Simulation summary

crystal	theory	remark	result
platinum(001)–silica(0001) (quartz structure) interface	r2SCAN+rVV10	this method failed a lab check: a work of adhesion's change between two substrates	work of separation 0.38 J/m^2; W_adh (upper limit 2 × metal surface energy) 0.38 J/m^2; angle of contact 148 °
lanthanum(111)–VSi-terminated trivanadium silicide (001) (A15 type) interface	r2SCAN+rVV10	-	work of separation 2.96 J/m^2; W_adh (upper limit 2 × metal surface energy) 1.70 J/m^2; angle of contact 0 °; equilibrium interfacial distance d0 2.42 angstrom
aluminum arsenide (110) [F-43m]/niobium pentoxide (100) [C2/c]	r2SCAN+rVV10	-	work of separation 0.71 J/m^2; shortest nearest-neighbor distance across the interface 1.79 angstrom; interface dipole potential step ΔV -0.24 eV
beryllium telluride (110) [F-43m]/calcium orthostannate (101) [Pbam]	r2SCAN+rVV10	-	work of separation 1.14 J/m^2; shortest nearest-neighbor distance across the interface 1.51 angstrom; interface dipole potential step ΔV 1.82 eV
magnesium titanate (0001) [R-3]/ferric oxide (0001) [R-3c]	r2SCAN+rVV10	-	work of separation 2.95 J/m^2; shortest nearest-neighbor distance across the interface 2.09 angstrom; interface dipole potential step ΔV -0.82 eV
zirconium silicon sulfide (001) [P4/nmm]/barium orthostannate (001) [I4/mmm]	r2SCAN+rVV10	this method failed a lab check: work of separation	work of separation 0.38 J/m^2
P-3m1 ThCu2P2(0001) on F-43m AlP(111)A	r2SCAN+rVV10	-	work of separation 1.49 J/m^2; shortest nearest-neighbor distance across the interface 2.37 angstrom; interface dipole potential step ΔV 0.05 eV
Cmcm LaRh(010) on P21/c ZrO2(111)	r2SCAN+rVV10	this method failed a lab check: work of separation	work of separation 1.12 J/m^2
scandium trialuminide (111)–YLF(101) (scheelite type) interface	r2SCAN+rVV10	this method failed a lab check: a work of adhesion's change between two substrates	work of separation 0.55 J/m^2; W_adh (upper limit 2 × metal surface energy) 0.55 J/m^2; angle of contact 129 °
bismuth(0001)–pentamolybdenum trisilicide (101) (W5Si3 type) interface	r2SCAN+rVV10	-	work of separation 1.79 J/m^2; W_adh (upper limit 2 × metal surface energy) 0.62 J/m^2; angle of contact 0 °; equilibrium interfacial distance d0 1.84 angstrom
InGaSb2(112) [P-4m2] [zincblende (110)]/zirconia(110) [Fm-3m]	r2SCAN+rVV10	-	work of separation 0.82 J/m^2; shortest nearest-neighbor distance across the interface 2.05 angstrom; interface dipole potential step ΔV 1.35 eV
LaOS(110) [Cmce]/lanthanum oxyselenide (0001) [P-3m1]	r2SCAN+rVV10	-	work of separation 0.85 J/m^2; shortest nearest-neighbor distance across the interface 2.33 angstrom; interface dipole potential step ΔV -0.56 eV
ruthenium(0001) [P63/mmc]/Hf5Si3(0001) [P63/mcm]	r2SCAN+rVV10	-	work of separation 4.42 J/m^2; shortest nearest-neighbor distance across the interface 2.38 angstrom; interfacial contact potential 1.02 eV
ZrW2(100) [Fd-3m]/tantalum iridium telluride (001) [Pmn21]	r2SCAN+rVV10	-	work of separation 1.84 J/m^2; shortest nearest-neighbor distance across the interface 2.68 angstrom; interfacial contact potential -0.93 eV
scandium monogermanide (010) [Cmcm]/RbNdS2(10-14) [R-3m]	r2SCAN+rVV10	this method failed a lab check: work of separation	work of separation 0.75 J/m^2
zinc(0001)–zinc oxide (10−10) (wurtzite type) interface	r2SCAN+rVV10	this method failed a lab check: a work of adhesion's change between two substrates	work of separation 1.13 J/m^2; W_adh (upper limit 2 × metal surface energy) 1.13 J/m^2; angle of contact 15 °
Zn(0001) on CoSi2(111) (fluorite structure)	r2SCAN+rVV10	-	work of separation 1.88 J/m^2; W_adh (upper limit 2 × metal surface energy) 1.15 J/m^2; angle of contact 0 °; equilibrium interfacial distance d0 2.29 angstrom
C2/m NbAs2(001) on I-42d ZnGeAs2(110)	r2SCAN+rVV10	this method failed a lab check: work of separation	work of separation 2.12 J/m^2
Cu(111) on CaSnO3(001) (orthorhombic perovskite structure)	r2SCAN+rVV10	this method failed a lab check: a work of adhesion's change between two substrates	work of separation 1.44 J/m^2; W_adh (upper limit 2 × metal surface energy) 1.44 J/m^2; angle of contact 103 °
yttrium fluoride (010) [Pnma]/magnesium fluoride (110) [P42/mnm]	r2SCAN+rVV10	-	work of separation 0.80 J/m^2; shortest nearest-neighbor distance across the interface 1.90 angstrom; interface dipole potential step ΔV -0.82 eV
manganese arsenide (10-10) [P63/mmc]/magnesium oxide (100) [Fm-3m]	r2SCAN+rVV10	this method failed a lab check: work of separation	work of separation 0.36 J/m^2
Cmcm YGe3(010) on Pbca ZnSb(100)	r2SCAN+rVV10	this method failed a lab check: work of separation	work of separation 1.35 J/m^2
Co2MnSi(110) [Fm-3m]/barium stannate (110) [Pm-3m]	r2SCAN+rVV10	this method failed a lab check: work of separation	work of separation 1.73 J/m^2
tungsten(110) [Im-3m]/gallium telluride (20-1) [C2/m]	r2SCAN+rVV10	this method failed a lab check: work of separation	work of separation 1.52 J/m^2